First-principles data

formula & case & theory & remark & mean polar displacement of Ti along a [Å] & mean polar displacement of Ti along b [Å] & mean polar displacement of Ti along c [Å] \\
\hline
TiO$_{2}$:Al,Ta (rutile, 1 Al_Ti + 1 Ta_Ti in 8 f.u.) & most stable configuration found, (001)-oriented film, -2% in-plane biaxial strain, Cm symmetry, axes of the ideal rutile cell, a ≤ b & r²SCAN+rVV10 & not checked against measurements; undoped rutile TiO2 comes out much too soft; includes local shifts around the defects & 0.011 & 0.011 & 0.033 \\